DFT results

| formula | space group | case | theory | result | expt. |
|---|---|---|---|---|---|
| Rb2NiP2 | Cmcm | - | r²SCAN | density ρ 3.59 g/cm^3; energy relative to competing phases -40 meV atom⁻¹; cohesive energy Ec 3.15 eV per atom | - |
| NaPbLuF6 | P3, No. 143 | - | PBE0 | calculated VBM–CBM gap 6.95 eV | - |
| K2Li4Te3 | P4/nmm, No. 129 | - | r²SCAN | density ρ 3.26 g/cm^3; energy relative to competing phases 5 meV atom⁻¹; cohesive energy Ec 2.89 eV per atom | - |
| Nd(OH)3·H2O | P21/m | - | r²SCAN+rVV10 | average volume per atom 9.0 Å^3/atom | - |
| ZnWN2 | P6_3mc, No. 186 | - | r²SCAN | density ρ 10.96 g/cm^3; energy relative to competing phases 26 meV atom⁻¹; cohesive energy Ec 5.18 eV per atom | - |
| TaI2Br3 | Pmmn | - | rev-vdW-DF2 | density ρ 4.64 g/cm^3; energy relative to competing phases 64 meV atom⁻¹ | - |
| GaHfTaO6 | P312, No. 149 | - | r²SCAN+rVV10 | density ρ 8.64 g/cm^3; energy relative to competing phases 78 meV atom⁻¹; cohesive energy Ec 6.95 eV per atom | - |
| Na5IO6 | C2/m, No. 12 | - | PBE | heat of formation -1.29 eV per atom | - |
| Sr2CuFeO5 | P4/mmm, No. 123 | - | r²SCAN+U | average volume per atom 12.5 Å^3/atom | - |
| Rh3Si2 | P-3m1, No. 164 | - | r²SCAN | net spin moment 0.00 μ_B/atom | - |
| Na2HfS3 | C2/m | - | G0W0@r²SCAN, before the exciton | calculated G₀W₀ quasiparticle gap (excitonic effects neglected) 3.61 eV | - |
| Cu3Zn2V2O10 | P-3m1 | - | r²SCAN | min(E_non-FM) − EFM -20 meV per magnetic atom | - |
| AlICl6 | P2_1, No. 4 | - | r²SCAN+rVV10 | heat of formation -1.10 eV per atom | - |
| Mg2Ni6BH | Fm-3m, No. 225 | - | r²SCAN | net spin moment 0.00 μ_B/atom | - |
| tetragonal LiNH2 | - | - | PBE | density ρ 1.16 g/cm^3; energy relative to competing phases -74 meV atom⁻¹; cohesive energy Ec 3.36 eV per atom | density 1.18 g/cm³ (298 K) |
| BaNiC2 | Amm2 | - | r²SCAN | heat of formation -0.10 eV per atom | - |
| LuCo6Ge6 | P6/mmm, No. 191 | - | r²SCAN | average volume per atom 13.0 Å^3/atom | - |
| Ti3PtB4 | Pmmm, No. 47 | - | PBE | G-modulus 176.9 GPa; Young's modulus (Y) 423 GPa | - |
| CdGeN2 | Pmc2_1, No. 26 | - | HSEsol | net spin moment 0.00 μ_B/atom | - |
| Na5MgGeSb | P-6m2 | - | r²SCAN+rVV10 | average volume per atom 26.1 Å^3/atom | - |
| BaYCuTe3 | Cmcm, No. 63 | - | r²SCAN+rVV10 | G-modulus 21 GPa; Young's modulus (Y) 55 GPa | - |
| Hg2HfF8 | I-42m, No. 121 | - | r²SCAN | density ρ 7.83 g/cm^3; energy relative to competing phases 17 meV atom⁻¹; cohesive energy Ec 4.02 eV per atom | - |
| LiEuCdIn | F-43m, No. 216 | - | r²SCAN | net spin moment 0.00 μ_B/atom | - |
| NbVGeC | P-3m1, No. 164 | - | r²SCAN | average volume per atom 13.1 Å^3/atom | - |
| Li3AsSe3 | R3m, No. 160 | - | HSEsol | heat of formation -0.92 eV per atom | - |
| RaBr2 | Fm-3m, No. 225 | - | r²SCAN+rVV10 | calculated minimum direct band gap 4.96 eV | - |
| KLiS2O7 | C2, No. 5 | - | HSE06 | calculated minimum direct band gap 7.69 eV | - |
| Ti2NiSi6 | C222, No. 21 | without spin polarization | PBE | average volume per atom 13.6 Å^3/atom | - |
| KCuS | Pnma | - | PBEsol | average volume per atom 28.7 Å^3/atom | - |
| Mg(BF4)2 | P-3m1 | - | vdW-DF-cx | calculated minimum vertical gap of the isolated monolayer minus its band gap 0.00 eV; single-layer E_vac − E_VBM (E_vac − EF for a metal) 9.89 eV; work function difference ΔΦ between the two faces of a free-standing layer 0.00 eV; calculated bandgap difference ΔEg (isolated layer minus bulk crystal) -0.06 eV; net sheet magnetisation of a free-standing layer 0 μB per nm² | - |
| Co2(AsO4)(OH) | Pnnm, No. 58 | - | r²SCAN+U | net spin moment 0.00 μ_B/atom | - |
| LiI·6H2O | R-3, No. 148 | - | r²SCAN+D3 | density ρ 2.02 g/cm^3 | - |